Formula & Space group & Case & Functional & Hole effective mass (harmonic mean over directions) [m₀] \\
\hline
ordered Ga$_{0.5}$Al$_{0.5}$P & R3m & shear strain of +2.4% between the [0001] and [1$\bar{1}$00] directions & GLLB-SC & 0.335 \\
AlCuCl$_4$ & P$\bar{4}$2c & shear strain of +1.5% between the [001] and [110] directions & r2SCAN & 2.812 \\
calcite-type AlBO$_3$ & R$\bar{3}$c & - & PBE & 1.292 \\
H2TeO3 & P1 & - & AM05 & 2.520 \\